DFT results

When Ti substituting for Al (next to 6 Al and 6 Co) in Co2Al5 (P63/mmc) (1 in 20) is calculated with LDA (remark: doubtful: it includes the strain energy of another functional's geometry), the substitutional energy is 0.26 eV.
When $\mathrm{Zr_{Ti}}$ (site 2 of 3) in Ti$_3$WAl$_2$C$_2$ (P3m1) (1 out of 12) is calculated with AM05 (remark: doubtful: it includes the strain energy of another functional's geometry), the substitutional energy is 0.46 eV.
When $\mathrm{P_{S}}$ in Zr$_3$SSe$_4$Te (P3m1) (1 out of 4) is calculated with LDA (remark: doubtful: it includes the strain energy of another functional's geometry), the substitutional energy is 1.97 eV.
We ran PET-OMat-S (machine-learned potential) on Ta substituting for Ti in TiMnCu4Ga2 (P4/mmm) (1 in 4) and found that its substitutional energy is 1.09 eV.